At the LDA on r2SCAN+rVV10 geometries level, a freestanding (101)-oriented tetragonal HfO2 (P42/nmc) thin film with a thickness of 6 cation layers (3.6 × 3.6 × 5.2 Å cell setting, bare surfaces, 2 Hf replaced by Dy in the topmost cation layer and 1 O removed from the slab per 45 Å² cell) (remark: not checked against measurements; the doped film is only metastable) shows a solution energy (taking up bixbyite Dy2O3 and giving off monoclinic HfO2) of -0.834 eV per Dy and a change in vacuum-level discontinuity on dopant incorporation (surface near the dopants minus remote surface) of -0.13 eV.